Simulation summary

thermal ALD of MoSi2 on Si-terminated hexagonal MoSi2(10-11) from Mo((CH3)3CN)2(N(CH3)2)2, then SiCl4, then H2, doses: 10 Pa for 2 s then 100 Pa for 10 s then 100 Pa for 10 s, with 5 s purges by a mean-field microkinetic model on optB88-vdW//rev-vdW-DF2 (worse than guessing on published processes) (remark: this model missed its lab check; growth from the precursor alone may be false; the model has no sink for the precursor's carbon, so any that stays limits growth; some by-products' volatility is assumed; saturation is unsure, as dense layers rebuild the surface; no growth of MoSi2, with solid C favoured; that may be false, as this functional puts deposition too far uphill) => net growth per cycle of molybdenum at a deposition temperature of 200 °C 0.00 atoms/nm², net growth per cycle of silicon at a deposition temperature of 200 °C 0.00 atoms/nm²
thermal ALD of Mo on Mo(321) using MoO2(acac)2 followed by O3, doses: 10 Pa for 2 s then 100 Pa for 10 s, with 5 s purges, acac: acetylacetonate by a mean-field microkinetic model on rev-vdW-DF2 (worse than guessing on published processes) (remark: this model missed its lab check; every site acts as a step edge in the model; the precursor already loosens a ligand as it lands; the model has no sink for the precursor's carbon, so any that stays limits growth; saturation is unsure, as dense layers rebuild the surface; no growth of Mo, with solid MoO2 favoured; that may be false, as this functional puts deposition too far uphill) => net growth per cycle of molybdenum at a deposition temperature of 100 °C 0.00 atoms/nm², net growth per cycle of molybdenum at a deposition temperature of 200 °C 0.00 atoms/nm², net growth per cycle of molybdenum at a deposition temperature of 300 °C 0.00 atoms/nm², net growth per cycle of molybdenum at a deposition temperature of 400 °C 0.00 atoms/nm²
Mo5Si3-on-Mo5Si3(110) thermal ALD (Si-terminated starting surface, Mo(CO)6 pulse, then Si2Cl6 pulse, then H2 pulse), doses: 10 Pa for 2 s then 100 Pa for 10 s then 100 Pa for 10 s, with 5 s purges by a mean-field microkinetic model on r2SCAN+rVV10//rev-vdW-DF2 (worse than guessing on published processes) (remark: this model missed its lab check; growth from the precursor alone may be false; the model has no sink for the precursor's carbon, so any that stays limits growth; no growth of Mo5Si3, with solid SiO2 favoured; that may be false, as this functional puts deposition too far uphill) => net growth per cycle of molybdenum at a deposition temperature of 100 °C 0.00 atoms/nm², net growth per cycle of silicon at a deposition temperature of 100 °C 0.00 atoms/nm², net growth per cycle of molybdenum at a deposition temperature of 200 °C 0.00 atoms/nm², net growth per cycle of silicon at a deposition temperature of 200 °C 0.00 atoms/nm²